* RbNiO6I (space group P312), at 3 GPa: r2SCAN median optical transition energy E_med 4.425 eV
* Li3N (space group Pm-3m): HSE06+BSE median optical transition energy E_med 3.163 eV
* Cs5AuO2Se (space group P4/mmm), on the lattice of Cs5AuO2Te: PBEsol median optical transition energy E_med 5.690 eV
* carbon dioxide (CO2) (space group R-3m), at 1 GPa: HSE06+BSE median optical transition energy E_med 11.25 eV
* CdPbHg6Se8 (space group Pm): GAM median optical transition energy E_med 3.143 eV
* Cs3ScF6 (space group Fm-3m): PBEsol (remark: doubtful: two programs disagree under PBEsol) median optical transition energy E_med 12.94 eV
* MgSnSi2O7 (space group C2): r2SCAN median optical transition energy E_med 12.33 eV
* Ba4Ga6O12S (space group I-43m), lattice fixed to that of Sr4Ga6O12S: PBEsol median optical transition energy E_med 8.745 eV
* tungsten sulfide tetrabromide (WSBr4) (space group P-1): rev-vdW-DF2 median optical transition energy E_med 3.067 eV
* SbNO2F6 (space group Cmmm), at 8 GPa: rev-vdW-DF2 median optical transition energy E_med 9.601 eV
* Zn3Al2S5Se (space group R3), +3% (0001) biaxial strain: TASK median optical transition energy E_med 8.078 eV
* PbAl2SnO6 (space group Amm2): r²SCAN+rVV10 median optical transition energy E_med 7.194 eV
* HfSi3C4 (space group P-43m), Imm2 order with 50% unlike pairs: M06-HF median optical transition energy E_med 11.94 eV
* Mg3S2Se (space group P6_3mc), at 2 GPa: r2SCAN median optical transition energy E_med 7.505 eV
* β-silver gallate, under +1.8% shear between [001] and [010]: PBEsol median optical transition energy E_med 3.966 eV, E_strain 0.252 meV per atom, shear component of the stress tensor 0.340 GPa
* CdZn3O4 (space group R-3m), -2% biaxial strain in the (0001) plane: r2SCAN median optical transition energy E_med 7.860 eV, E_strain 8.580 meV per atom, average of the two in-plane principal stresses (tension taken as positive) -6.436 GPa
* AgInTe2 (space group Pmc21): B1WC median optical transition energy E_med 4.406 eV
* Mg2HgO3 (space group P2/m): r2SCAN median optical transition energy E_med 5.912 eV
* InSnO3 (space group P-31m), -2.4% biaxial strain in the (0001) plane: mTASK median optical transition energy E_med 8.472 eV
* Zn2Cd2S2SeTe (space group C2): r2SCAN median optical transition energy E_med 5.591 eV
* Cu2InAlSe4 (space group C2): r²SCAN0 median optical transition energy E_med 6.869 eV
* AgH2OCl (space group Pmma), +2% (001) biaxial strain: r²SCAN+D4 median optical transition energy E_med 9.262 eV, E_strain 0.802 meV per atom, average of the two in-plane principal stresses (tension taken as positive) 0.571 GPa
* Cs2MgIBr3 (space group Immm), at 1.5 GPa: r2SCAN median optical transition energy E_med 8.867 eV
* Pb4HgO5 (space group I4/m): MS-PBEl median optical transition energy E_med 3.550 eV